Calculated properties

Q: What does r2SCAN meta-GGA give for Sr$_{2}$Si$_{2}$O$_{5}$(OH)$_{2}$·H$_{2}$O [Fdd2]?
A: The phonon cutoff frequency is 3215 cm-1, the zone-center wavenumber ν$_{LO}$ of the highest longitudinal mode is 3215 cm-1, the arithmetic mean of the phonon frequencies is 730 cm-1, the Θ$_{D}$ from the first moment of the phonon DOS is 1400 K, the widest gap in the phonon density of states is 905 cm-1 and the zero-point vibrational energy is 135.7 meV atom⁻¹.

Task: estimate the r2SCAN+rVV10 result for rubidium potassium thallium chloride (Rb3KTl2Cl6) [C2/m, no. 12].
Answer: phonon cutoff frequency 186 cm-1, zone-center wavenumber ν$_{LO}$ of the highest longitudinal mode 186 cm-1, arithmetic mean of the phonon frequencies 93 cm-1, Θ$_{D}$ from the first moment of the phonon DOS 179 K, widest gap in the phonon density of states 0 cm-1 and zero-point vibrational energy 17.3 meV atom⁻¹